Simulation summary

compound  space group  system  method  remark  hole mass (harmonic mean over directions) [m_e]
SiH  No. 164  -2% biaxial strain in the (0001) plane  rev-vdW-DF2  doubtful  0.292
SnGeSi₄N₈  No. 6  +3% biaxial strain in the (001) plane  GFN1-xTB (tight binding)  doubtful  2.460